First-principles data

[r2SCAN meta-GGA] Na2AuTl [Pnma]: magnetic moment = 0.00 μB per atom
[r2SCAN+U] MnAl3O6 [P1] (remark: the magnetic order is undecided): magnetic moment = 0.40 μB per atom